According to MACE-MPA-0 (machine-learned potential), In2Ga3P4As (space group Cm) has a G$_H$ of 34.98 GPa, a Young's modulus E in the Hill approximation of 90.14 GPa, a ν$_H$ of 0.289, a Vickers hardness (empirical model) of 5.281 GPa, a speed of sound (longitudinal, polycrystalline) of 5.126 km s⁻¹ and a polycrystalline transverse sound velocity of 2.795 km s⁻¹.
According to GGA-PBEsol, KPF$_6$ (space group R-3, no. 148) has a hole effective mass (harmonic mean over directions) of 4.680 m_e.
According to GGA-PBEsol, BaSiSb$_2$O$_8$ (space group C2/m, no. 12) has a V/N of 14 A^3/atom.
According to HSE, TaNb$_2$Si$_6$ (space group I2$_1$2$_1$2$_1$, no. 24) (I212121-ordered, unlike-pair fraction 67%) has a DOS near E$_F$ (about ±0.4 eV) of 0.254 states/eV per atom.
According to GGA-PBEsol, LaRuCrSi$_2$ (space group I-4m2, no. 119) has a magnetic moment of 0.4 μB/atom.
According to r2SCAN+D3(BJ), Sn$_2$SSe$_3$ (space group C2/m, no. 12) (C2/m-ordered, unlike-pair fraction 46%) has a V/N of 32 A^3/atom.
According to LAK, δ-AuSn (space group P6$_3$/mmc, no. 194) has a DOS near E$_F$ (about ±0.2 eV) of 0.327 states/eV per atom and an average Fermi velocity of 12.03 10⁵ m/s.
At the GGA-PBEsol level, InAlSe$_2$ (space group I-42d, no. 122) shows a V/N of 26 A^3/atom.
According to GGA-PBEsol, Mo$_2$WCo$_3$AlGe$_2$ (space group Pm, no. 6) has a V/N of 13 A^3/atom.
According to PET-MAD-S 1.6 (machine-learned potential), Hf3GaC2 (space group P63/mmc) has a G$_H$ of 123.3 GPa, a Young's modulus E in the Hill approximation of 294.9 GPa, an elastic constant C$_{11}$ of 328.1 GPa, an elastic constant C$_{12}$ of 85.59 GPa, an elastic constant C$_{13}$ of 78.15 GPa and an elastic constant C$_{33}$ of 314.8 GPa.
At the DFT-LDA level, La$_{12}$Sn$_3$Al (space group P4/mmm, no. 123) shows a DOS near E$_F$ (about ±0.4 eV) of 1.115 states/eV per atom.
At the MACE-MPA-0 (machine-learned potential) level, Mo$_3$Si$_5$C$_8$ (space group P3m1, no. 156) shows a V/N of 11 A^3/atom.
According to SevenNet-l3i5 (machine-learned potential), La$_2$NOCl (space group P3m1, no. 156) has a lowest optical phonon frequency at Γ (imaginary shown as negative) of 84.26 1/cm.
According to optPBE-vdW, Zr$_2$CoGe$_2$ (space group C2/m, no. 12) (at a pressure of 15 GPa) has a calculated band gap of 0.0 eV.
According to r²SCAN, Co2NiCu (space group P21/m) (-3% uniaxial strain along [100]) has a magnetic moment of 1.1 μB/atom.
At the GGA-PBEsol level, YAu$_2$GaAl (space group P4/nmm, no. 129) (+1.6% biaxial strain parallel to (001), zero out-of-plane strain) (remark: doubtful) shows a strain energy E$_s$ of 6.790 meV atom⁻¹.
At the HSE level, Nb$_2$FeZn (space group P4/mmm, no. 123) shows a DOS near E$_F$ (about ±0.2 eV) of 0.501 states/eV per atom and an average Fermi velocity of 5.265 10⁵ m/s.
According to AM05, Ta5VRhNi (space group Pmm2) (remark: doubtful: it includes the strain energy of another functional's geometry) has a formation energy from the elements of -0.2 eV per atom.
According to MACE-MPA-0 (machine-learned potential), CuAg$_2$N (space group C2/m, no. 12) has a lowest optical phonon frequency at Γ (imaginary shown as negative) of 62.55 1/cm.
At the GGA-PBEsol level, TiSiC$_2$ (space group R3m, no. 160) shows an elastic constant C$_{33}$ of 372.1 GPa, an elastic constant C$_{44}$ of 23.99 GPa and a ν$_H$ of 0.347.
Measurements on CuGaS2 (I-42d) find a hole mass of 0.69 m_e (chalcopyrite). According to GGA-PBEsol, chalcopyrite CuGaS$_2$ (space group I-42d, no. 122) has a hole effective mass (harmonic mean over directions) of 0.346 m_e.
Experiment gives unstrained KAlO2 (Pbca) a refractive index of 1.603 (at 589 nm). According to r²SCAN, orthorhombic KAlO$_2$ (-0.8% (001) biaxial strain) has a lowest optical phonon frequency at Γ (imaginary shown as negative) of 30.60 1/cm, a one-third of the trace of the high-frequency dielectric tensor of 2.595 and a direction-averaged n(0) of 1.611.
According to HSE06+D3, C14H18Au2Cl4N2 (space group C2/m) has a minimum first-shell coordination distance d$_{min}$ of Cl of 2.284 Å and a maximum distance from Cl to its first-shell neighbors of 2.687 Å.
At the GGA-PBEsol level, ZnCdSn$_4$O$_6$ (space group Pm, no. 6) shows a calculated band gap of 0.5 eV.